DFT results

We ran PBEsol on the Re-Pt-Fe compound RePtFe2 (C2/m) (remark: not the ground state) and found that its near-Fermi-level density of states (DOS, window half-width ≈ 0.4 eV) is 1.130 states/eV per atom, its spin polarization around the Fermi energy is 5.61 %, its maximum atom-resolved spin moment is 0.934 μB and its ReFe–PtFe mixing energy (Pmma endmembers as reference) is 85.19 meV per atom.